Computed values

Ge-for-Si substitution at one site 5.4 Å below the Si-terminated C49-TiSi2(021) surface, axes a < c < b | RPBE on rescaled rev-vdW-DF2 geometries (remark: the same calculation in rev-vdW-DF2 missed its lab check on pure metals; the real surface would probably be partly covered by its own adatoms) | Ge-for-Si substitution energy vs. solid germanium and silicon 0.34 eV
one zirconium atom incorporated on the aluminum sublattice in the outermost plane of the aluminum-terminated (110) face of Al3Ti | BEEF-vdW on rescaled rev-vdW-DF2 geometries (remark: the same calculation in rev-vdW-DF2 missed its lab check on pure metals) | Zr-for-Al substitution energy vs. solid zirconium and aluminum 1.02 eV | seg. energy (ref. like site at depth 5.4 Å, negative favors this site) -0.23 eV
substitutional Zn on the W site in amorphous Ru46W28N26, mean over sites | PBEsol on r2SCAN geometries (remark: not checked against measurements; a learned potential made the glass; only 2 sites gave a value) | E_f of the substitutional defect relative to bulk Zn and bulk W 1.23 eV
substitutional Li on the W site in amorphous W2C, mean over sites | PBEsol on r2SCAN geometries (remark: not checked against measurements; a learned potential made the glass) | E_f of the substitutional defect relative to bulk Li and bulk W 0.02 eV
Hf on Ti's site in amorphous TiSi, mean over sites | r2SCAN (remark: not checked against measurements; a learned potential made the glass) | E_f of the substitutional defect relative to bulk Hf and bulk Ti 0.05 eV
substitutional As at a lattice site 5.2 Å below the ferromagnetic Ni(100) surface | BEEF-vdW on rescaled rev-vdW-DF2 geometries (remark: the same calculation in rev-vdW-DF2 missed its lab check on pure metals) | reaction energy for substituting As for Ni, consuming AsH3(g) and releasing 3/2 H2(g) and ferromagnetic Ni(s) -1.17 eV
Zr in place of one Mo atom in the top plane of the Mo(111) surface | BEEF-vdW on rescaled rev-vdW-DF2 geometries (remark: the same calculation in rev-vdW-DF2 missed its lab check on pure metals) | Zr-for-Mo substitution energy vs. solid zirconium and molybdenum -0.95 eV | seg. energy (ref. like site at depth 5.2 Å, negative favors this site) -1.03 eV
Co/Si-terminated (110) face of CoSi2 with one sulfur atom substituted at a top-layer cobalt site, S relaxes off the site | rev-vdW-DF2 (remark: this method missed its lab check on pure metals) | energy of substituting sulfur from gaseous H2S less H2 for cobalt, with the removed atom going to ferromagnetic solid cobalt -0.22 eV | seg. energy (ref. like site at depth 3.8 Å, negative favors this site) -2.12 eV